crystal, symmetry, case, theory, remark, result
alpha-quartz SiO2, P3221, "P on O's site, charge 0, spin 1/2, about C1 symmetry, nucleus: Si with 3 O at 1.61 to 1.62 Å and 1 P at 2.17 Å, 2.17 Å from the atom with the most spin, mean of 2 alike", PBEsol on HSE06 geometries, -, atomic spin population (Voronoi partitioning) 0.023 electrons
"aqueous conversion of [Cu(CN)(H2O)4]⁺ (square pyramidal, doublet, ligand bound by 1 C) to [Cu(CN)(H2O)3]⁺ (square planar, doublet, ligand bound by 1 C)", -, "balanced by liquid water; ligand, in any protonation state: cyanide", PBE0-D3(BJ)/SMD//B3LYP-D4 with no outer waters, not checked against measurements, standard free energy change ΔG° at 25 °C 13.9 kJ/mol